[WC] GaCo₄Ni₃ in P4/mmm, no. 123: near-Fermi-level density of states (DOS, window half-width ≈ 0.2 eV) = 1.209 states/eV per atom, spin polarisation of the electronic states near the Fermi level = -63.67 %, max. atomic spin moment ms = 1.534 μ_B
[DFT (r2SCAN)] Mn2AgAl3 in P4/mmm, -1.5% uniaxial strain along [001]: near-Fermi-level density of states (DOS, window half-width ≈ 0.2 eV) = 0.351 states/eV per atom, spin polarisation of the electronic states near the Fermi level = -8.47 %, max. atomic spin moment ms = 3.063 μ_B
[r2SCAN+SOC] Zr₄C₂PSe in P6̄m2, no. 187, on the lattice of Ti4C2PSe: near-Fermi-level density of states (DOS, window half-width ≈ 0.2 eV) = 0.321 states/eV per atom
[DFT (PBEsol)] GaCoRhHf in F4̄3m, no. 216, +2.4% shear strain between [110] and [001]: near-Fermi-level density of states (DOS, window half-width ≈ 0.2 eV) = 0.517 states/eV per atom, ⟨vF⟩ = 3.520 10⁵ m/s, spin polarisation of the electronic states near the Fermi level = 28.37 %, max. atomic spin moment ms = 0.709 μ_B, strain energy Es = 2.236 meV/atom, shear stress σs = 2.095 GPa
[AM05+SOC] Ni₂PdCu₅ in I4/mmm, no. 139: near-Fermi-level density of states (DOS, window half-width ≈ 0.2 eV) = 0.726 states/eV per atom
[GAM] Ru₂MoTi₃ in P4/mmm, no. 123: near-Fermi-level density of states (DOS, window half-width ≈ 0.2 eV) = 0.681 states/eV per atom, G_Hill = 104.2 GPa, Young's modulus E in the Hill approximation = 263.9 GPa, C11 = 331.5 GPa, C12 = 124.4 GPa, C13 = 111.5 GPa
[DFT-LDA] NiV in Pm3̄m, no. 221: near-Fermi-level density of states (DOS, window half-width ≈ 0.2 eV) = 1.972 states/eV per atom, ⟨vF⟩ = 2.408 10⁵ m/s, spin polarisation of the electronic states near the Fermi level = 7.76 %, max. atomic spin moment ms = 0.496 μ_B
[DFT-LDA] LuScSi in I4/mmm, -3% biaxial strain in the (001) plane, other dimensions held: near-Fermi-level density of states (DOS, window half-width ≈ 0.2 eV) = 1.295 states/eV per atom